Simulation summary

[r²SCAN+rVV10] triclinic Al2Ge5O13 (P-1): shear modulus = 146 GPa, Young's modulus = 367 GPa
[r2SCAN] rhombohedral Ta2Sr7O12 (R32): shear modulus = 49 GPa, Young's modulus = 126 GPa
[r²SCAN+rVV10] Ce2Y2O7 (Fd-3m), (211) surface: surface energy = 1.12 J/m2
[r²SCAN+rVV10] GeSi7 (P-43m): formation energy = 0.00 eV/atom
[r2SCAN] hydroxylherderite (CaBePO5H): magnetic moment = 0.00 μB/atom
[r2SCAN] orthorhombic NiSbO4 (Cmmm): formation energy = -1.28 eV/atom
[r2SCAN] orthorhombic Ni9Bi2Se2S6 (Pmmm): formation energy = -0.37 eV/atom
[r2SCAN] KAlSb4 (Pnma), (001) surface: surface energy = 0.45 J/m2
[r2SCAN] orthorhombic Zn3Pt(201) surface (Pmmn): surface energy = 1.04 J/m2
[r²SCAN+rVV10] hexagonal ScCsTe2 (P63/mmc): density = 5.07 g/cm³, energy above competing phases = -35 meV/atom, cohesive energy = 3.97 eV/atom
[r²SCAN+rVV10] PtSbAs (Pbca), (010) surface: work function = 5.06 eV
[r²SCAN+rVV10] ZnSbO3F (Immm): magnetic moment = 0.00 μB/atom
[r2SCAN] orthorhombic PbZnPtPd (Cmcm): bulk modulus = 121 GPa
[HSE06] rhombohedral GdCsO2 (R-3m): formation energy = -2.61 eV/atom
[r2SCAN] rhombohedral InGd3O6(12-32) surface (R-3): surface energy = 1.34 J/m2
[r2SCAN] tetragonal Sn8Fe2MnNb(110) surface (P422) (remark: on the first side of (110), nearest to Nb): barrier to splitting gaseous H2 in r2SCAN = 0.04 eV